DFT results

With PBEsol+SOC, we obtain for BaNiZnBr<sub>6</sub> [P312] a largest atomic spin magnetic moment of 1.368 μ_B and a maximum magnitude of the site-projected orbital moment of 0.111 μ_B.

With M06, we obtain for Rb2VMnF6 [Fm-3m] a largest atomic spin magnetic moment of 4.762 μ_B.